Calculations on HF attack on a Ga(OH)F(H$_{2}$O)-OGa(OH)$_{2}$(H$_{2}$O) cluster representing Ga$_{2}$O$_{3}$ with Ga–O bond rupture in aqueous medium (3 additional explicit water molecules, 1 M etchant, pathway in which the metal first binds the incoming group) with ωB97M-V/SMD//B3LYP-D4 (remark: this method missed its lab check; includes the metal's uptake of water; the metal may hold too few waters; forms with a further bridge, which can be much lower, were left out) yield a ΔG of the reactant complex vs. separated reactants (25 °C) of 4.8 kJ mol⁻¹, a Gibbs free energy of the first transition state (Ga-F bond formation and 2 H transfers) relative to the separated reactants at 25 °C of 15.8 kJ mol⁻¹, a Gibbs free energy change from the separated reactants to the bond-intact intermediate bearing a new non-water ligand on the metal center at 25 °C of -43.2 kJ mol⁻¹, a G(TS2) − G(separated reactants) for the Ga–O bond-breaking step at 25 °C of -1.8 kJ mol⁻¹ and a free energy of the product complex with respect to the isolated reactants at 25 °C of -14.4 kJ mol⁻¹. Calculations on substitutional copper on the titanium site (Cu$_{\mathrm{Ti}}$) in tetragonal SrTiO$_{3}$ (charge -1, spin 1, about C1 symmetry, nucleus: Cu with 6 O at 1.97 to 2.00 Å, part of the defect and with the most spin) with PBEsol on HSE06 geometries (remark: transition-metal guests' couplings missed their lab check; some of the distortion may be the host's own; the orbital term is left out, and may be large) yield a dipolar ⁶³Cu hyperfine coupling A$_{dip}$ (A∥ = A$_{iso}$ + 2A_dip) of -1.26 MHz. Calculations on Al$_{2}$Y intermetallic [Fd-3m] (off-stoichiometric, +0.2 at.% Y) with r2SCAN + transition-state theory with r2SCAN vibrations (remark: this method missed its lab check on diffusion in compounds; a lower path may exist) yield an E$_{a}$ of the formula-unit net-transport diffusivity (not tracer) at 300 °C of 2.04 eV, a log10[D$_{f}$.u. (cm² s⁻¹)] for net mass transport of complete formula units, not tracer diffusion, at 100 °C of -31.9, a log10[D$_{f}$.u. (cm² s⁻¹)] for net mass transport of complete formula units, not tracer diffusion, at 300 °C of -22.3, a log10[D$_{f}$.u. (cm² s⁻¹)] for net mass transport of complete formula units, not tracer diffusion, at 400 °C of -19.6, a frequency factor D$_{0}$ for net diffusion of complete formula units, not tracer diffusion of 5e-05 cm²/s and a formula-unit diffusion activation volume for net mass transport, not tracer diffusion of 0.72 atomic volumes. Calculations on N on P's site in zinc-blende InP [F-43m] (neutral, 1e20 defects/cm³) with PBEsol (partly with r2SCAN force constants) + T-matrix and Boltzmann transport (remark: the same calculation in r2SCAN missed its lab check) yield a phonon thermal conductivity k$_{ph}$ at room temperature for a Casimir length of 20 nm of 3.79 W/(m·K), a phonon thermal conductivity k$_{ph}$ at room temperature for a Casimir length of 100 nm of 8.87 W/(m·K) and a phonon thermal conductivity k$_{ph}$ at room temperature for a Casimir length of 1000 nm of 20.0 W/(m·K). With r2SCAN ΔSCF on r2SCAN+rVV10 geometries, we obtain for an O atom (in OH; bonded to H, and to Si of the surface) of reacted atomic O (turned into OH (with H from the slab, on Si)) on α-cristobalite SiO2(101) with 4.9 Si-H per nm² (θ = 0.61 nm⁻²) (remark: not checked against measurements; other products may be lower) an O 1s binding energy shift relative to O bonded to 2 H in gas-phase H$_{2}$O of -1.33 eV, an initial-state O 1s chemical shift referenced to O bonded to 2 H atoms in the free H$_{2}$O molecule of 0.48 eV and a final-state component ΔE$_{final}$ of the O 1s shift from O bonded to 2 H in H$_{2}$O gas of -1.81 eV. Calculations on a Ga atom (bonded to 4 O; 3.19 Å from the defect) at interstitial H (charge -1; as a hydroxyl; nearest metals Zn at 2.5 Å, Zn at 2.5 Å, Zn at 2.5 Å, Ga at 3.2 Å and Ga at 3.2 Å) in amorphous phase of In-Ga-Zn-O with 1:2:1 cation stoichiometry with DFT (r2SCAN) (remark: not checked against measurements; a learned potential made the glass; metals trap two of the electrons, and in HSE06 such forms are almost never as stable as charge +1; includes a lasting rearrangement of the glass; without the cell's charged background, about 0.2 eV higher per unit of positive charge; with the core hole its sign may differ) yield an initial-state contribution to the Ga 1s binding energy shift from the average over Ga atoms in the defect-free film of 0.23 eV and an initial-state contribution to the Ga 1s binding energy shift, referenced to the same atom with no defect present of 0.06 eV. Calculations on the ligand transfer F* + CCl4 → Cl* + CFCl3, which hands Cl to a top Zn atom (originally bonded to 4 F and 1 O) on (10-10) surface of fluorinated wurtzite-type ZnO, 11.9 F atoms/nm² (cell area 1.34 nm²) with RPBE//r2SCAN+rVV10 (remark: not checked against measurements; the product has a lower form; the surface is metastable, as it has a lower form) yield a ΔE (separated reactants → separated products) of 0.66 eV and a desorption energy of the product molecule of -0.26 eV. Calculations on a Ga atom (bonded to 4 O; 3.21 Å from the defect) at an O vacancy (charge +2; the missing O was bonded to 1 Ga and 3 Zn; nearest metals Ga at 2.1 Å, Zn at 2.2 Å, Zn at 2.2 Å, Zn at 2.2 Å and Ga at 3.0 Å) in amorphous Ga-Zn-O with Ga:Zn = 1:1 with DFT (r2SCAN) (remark: such values missed their lab check; a learned potential made the glass; includes a lasting rearrangement of the glass; the sign means little, as η is near 1) yield a ⁷¹Ga NMR quadrupolar coupling parameter C_Q of -17.0 MHz and a η$_{Q}$ of 0.97. With r2SCAN+rVV10, we obtain for polar o-Hf$_{0.5}$Zr$_{0.5}$O$_{2}$ co-doped on the cation sublattice with Ca (6.25%) and W (6.25%) (at zero stress, single quasirandom Hf$_{14}$Zr$_{14}$Ca$_{2}$W$_{2}$O$_{64}$ supercell without domain walls, tensor axes: 1 long axis, 3 along P (P = 0 in fluorite)) (remark: not checked against measurements) a piezoelectric constant e$_{33}$ of -1.61 C/m2, a piezoelectric constant e$_{31}$ of -1.96 C/m2, a piezoelectric constant e$_{32}$ of -1.68 C/m2, a piezoelectric constant e$_{15}$ of -0.26 C/m2 and a piezoelectric constant e$_{24}$ of 0.70 C/m2. Calculations on HfCl4 adsorbed on a full inhibitor layer of ethanethiol (bound by EtSH + OH* → C2H5S* + H2O; 3.3 per nm²), less one molecule per cell, on a-HfO$_{2}$ with an OH site density of 6.7 sites/nm² (supercell area of 1.19 nm²) with r2SCAN+rVV10 (remark: not checked against measurements; includes a rearrangement of the surface; one patch of a glass that a learned potential made) yield an adsorption energy for molecular (undissociated) adsorption, negative if favourable of -2.08 eV. With r2SCAN+rVV10, we obtain for a surface W atom (bonded to 10 W, and to O of the adsorbate; level with the adsorbate-free surface's top heavy atom) beside the adsorbed product of the step MoO2Cl2 → MoO2Cl* + Cl* on clean W(110) surface (θ = 0.88 nm⁻²) (remark: the product may have lower forms) a min. W-W bond distance of 2.68 Å, a maximum W–W bond length of 3.28 Å and a W–O(ads) bond length of 2.19 Å. Calculations on monoclinic P21/c Hf$_{0.5}$Zr$_{0.5}$O$_{2}$ with 6.25% anion-site N doping and 3.12% of O sites vacant for charge compensation (σ = 0, single SQS configuration, Hf$_{16}$Zr$_{16}$O$_{58}$N$_{4}$) with HSE06 on r2SCAN+rVV10 geometries (remark: not checked against measurements) yield a ΔE relative to the polar Pca2_1 phase of -74.3 meV per formula unit. With DFT (r2SCAN), we obtain for grain-boundary Co in fcc Cu (Σ13 symmetric tilt, plane (431), axis [-111]) (solute concentration per unit boundary area: 1.02 nm⁻²) (remark: this method missed its lab check; the functionals disagree on the sign) a min. E$_{seg}$, E(most stable segregation site) − E(most stable site in bulk Cu) of -0.05 eV. With r2SCAN+rVV10, we obtain for anatase-phase GeO$_{2}$ (at equilibrium lattice parameters) (remark: this method missed its lab check) an E$_{rel}$ (rutile reference) of 294.3 meV per formula unit. With RPBE//rev-vdW-DF2, we obtain for fluorine adatom layer on the Ti$_{5}$Si$_{3}$(0001) surface exposing both silicon and titanium (A = 1.44 nm²) (remark: not checked against measurements; its magnetic state may differ from rev-vdW-DF2's) an average formation energy per adsorbate at a coverage of 4.2 nm⁻², relative to gas-phase F$_{2}$ of -4.40 eV, an average formation energy per adsorbate at a coverage of 6.3 nm⁻², relative to gas-phase F$_{2}$ of -4.19 eV and an average formation energy per adsorbate at a coverage of 8.3 nm⁻², relative to gas-phase F$_{2}$ of -4.01 eV. Calculations on the gas-phase dissociative electron attachment e⁻ + AlH2(NH2) → AlH(NH2)⁻ + H with r2SCAN-D4//ωB97X-D3(BJ) (remark: not checked against measurements) yield a thermodynamic threshold energy at 0 K of 2.67 eV.